Calculations on LuB₂C in Pbam, no. 55 with r2SCAN yield a mean Lu Bader volume of 12.5 Å^3, a mean B Bader volume of 7.2 Å^3 and a mean C Bader volume of 13.4 Å^3.
With r2SCAN, we obtain for La₄Pd₂Au₅ in P2/m, no. 10 a mean La Bader volume of 21.7 Å^3, a mean Pd Bader volume of 22.6 Å^3 and a mean Au Bader volume of 27.8 Å^3.
With r2SCAN, we obtain for Ga₂₇As₂₅N₂ in R3m, no. 160 a mean Ga Bader volume of 16.1 Å^3, a mean As Bader volume of 28.3 Å^3 and a mean N Bader volume of 16.5 Å^3.
Calculations on Cs4KPu3O12 in I4/m with r²SCAN+U yield a mean Cs Bader volume of 30.1 Å^3, a mean K Bader volume of 17.9 Å^3, a mean Pu Bader volume of 13.9 Å^3 and a mean O Bader volume of 14.6 Å^3.